rev-vdW-DF2 gives the band of the Mo-Cl stretch of Cl bonded to Mo (mixed with the skeletal bend at Mo bonded to Cl and three O; one mode per cell) at the reacting site after the step O-H* + MoO2Cl2 → O-MoO2Cl* + HCl on Si(100)-(2×1), with one OH and one H on each dimer, and every OH on the same side of the row (1.2 nm² cell) (remark: the product may have lower forms) a harmonic wavenumber of 430 cm-1.
r2SCAN+rVV10 predicts that a gain peak (mostly the antisymmetric C-H stretch of CH3 bonded to C) in the infrared difference spectrum (after less before, reacting groups only, field normal to the surface, 20 cm-1 line width) of the step O-H* + Hf(NEtMe)4 → O-Hf(NEtMe)3* + HNEtMe on a-SiO2 surface at a coverage of 4.1 OH/nm² (cell covering 1.5 square nanometres) (remark: such values missed their lab check in r2SCAN+rVV10; one small patch, and a learned potential made the glass; the product may have lower forms) has a harmonic wavenumber of 3097 cm-1.
r2SCAN+rVV10 predicts that the band of the torsion of OH bonded to Hf (one mode per cell) at the reacting site before the step O-H* + HfBr4 → O-HfBr3* + HBr on hydroxylated monoclinic HfO2(-111), with 2.3 terminal OH and 2.3 bridging OH per nm² (1.3 nm² cell) (remark: such values missed their lab check in r2SCAN+rVV10) has a harmonic wavenumber of 534 cm-1 and a harmonic wavenumber with D in place of H of 403 cm-1.
r2SCAN+rVV10 gives the band of the N-H stretch of NH bonded to two Si (one mode per cell) at the reacting site after the step N-H* + MoCl5 → N-MoCl4* + HCl on β-Si3N4(0001) with 6.0 NH2/nm² and 6.0 NH/nm² (cell covering 1.5 square nanometres) (remark: such values missed their lab check in r2SCAN+rVV10; the product may have lower forms) a harmonic wavenumber of 3474 cm-1, an anharmonic wavenumber (Morse estimate) of 3312 cm-1 and a harmonic wavenumber with D in place of H of 2539 cm-1.